hexagonal Zn2BeSTe2 (P63mc) by PET-OMAD-S (machine-learned potential) => E_f -0.5 eV atom⁻¹
rhombohedral Na2KAs (R3m) by OFR2 => E_f -0.4 eV atom⁻¹
trigonal ordered Zr0.75Hf0.25Al2 (P3m1) by AM05 (remark: doubtful: it includes the strain energy of another functional's geometry) => E_f -0.5 eV atom⁻¹
Al2SnGeSe3S (Cm) by hybrid DFT (HSE06) => E_f -0.6 eV atom⁻¹
ZrRhBi (F-43m) by PET-OMat-S+D3(BJ) (machine-learned potential) => E_f -0.7 eV atom⁻¹
tetragonal ordered In0.5Ga0.25Al0.25Sb (P-4m2) by DFT (r2SCAN) => E_f -0.2 eV atom⁻¹
monoclinic GaIn2Ag3O6 (C2/m) by DFT (PBEsol) => E_f -1.1 eV atom⁻¹
tetragonal silver cadmium iodide (I-42m) by LDA+SOC => E_f -0.6 eV atom⁻¹
Ru2RhAl3 (Cmmm) by DFT (LDA) (remark: doubtful: it includes the strain energy of another functional's geometry) => E_f -0.8 eV atom⁻¹
K2LiScI2Br4 (I4/m) by DFT (r2SCAN) => E_f -1.9 eV atom⁻¹
tetragonal Zn2AuMgSe4 (I-42m) by r2SCAN+SOC => E_f -0.7 eV atom⁻¹
monoclinic SnAuAgO2 (C2/c) by MACE-MPA-0 (machine-learned potential) => E_f -0.7 eV atom⁻¹
PtAu2 (I4/mmm) by PET-MAD-S 1.6 (machine-learned potential) => E_f 0.0 eV atom⁻¹
monoclinic Zn3AsCl3 (Pm) by PET-OMAD-S (machine-learned potential) => E_f -0.8 eV atom⁻¹
TaV2Mn (Immm) by MACE-MPA-0 (machine-learned potential) => E_f -0.1 eV atom⁻¹
monoclinic WPb2O5 (C2/c) by DFT (r2SCAN) => E_f -1.8 eV atom⁻¹
trigonal Ge2BO3Br (P321) by DFT (r2SCAN) => E_f -1.6 eV atom⁻¹
orthorhombic ordered Mg0.5Zn0.5Se (Pmma) by DFT (PBEsol) => E_f -0.9 eV atom⁻¹
trigonal AuAg2Li3At6 (P31m) by DFT (PBEsol) => E_f -0.6 eV atom⁻¹
hexagonal RhIrV (P63/mmc) by DFT (LDA) (remark: doubtful: it includes the strain energy of another functional's geometry) => E_f -0.4 eV atom⁻¹
orthorhombic SnZn2AuLa (Imm2) by r2SCAN-L (remark: doubtful: it includes the strain energy of another functional's geometry) => E_f -0.5 eV atom⁻¹
trigonal Mn3LiS4F2 (P-3m1) by r2SCAN+rVV10 => E_f -1.5 eV atom⁻¹
rhombohedral ordered PbGeS1.5Se0.5 (R-3m) by DFT (LDA) => E_f -0.4 eV atom⁻¹
cubic ordered Ta3Se0.5S0.5 (Pm-3) by hybrid DFT (HSE06) => E_f 0.0 eV atom⁻¹
tetragonal CoMnSi4 (P4/mmm) by MACE-MPA-0 (machine-learned potential) => E_f -0.3 eV atom⁻¹
tetragonal Ga8In3Cd (P-4m2) by DFT (r2SCAN) => E_f 0.1 eV atom⁻¹
HfZr3Sn2N2 (P3m1) by vdW-DF-cx (remark: doubtful: it includes the strain energy of another functional's geometry) => E_f -1.4 eV atom⁻¹
Pb3SnSeTe3 (P4/mmm) by PET-OMAD-S (machine-learned potential) => E_f -0.4 eV atom⁻¹
orthorhombic GaIn2Zn3Pd3Rh3 (Cmm2) by PET-OMat-S (machine-learned potential) => E_f -0.5 eV atom⁻¹
KLiGa2S4 (I-4) by DFT (r2SCAN) => E_f -1.1 eV atom⁻¹
trigonal CaSr2S3 (P-3m1) by DFT (PBEsol) => E_f -2.2 eV atom⁻¹
LiNbO3-type ZnGeO3 (R3c) by hybrid DFT (HSE06) => E_f -1.6 eV atom⁻¹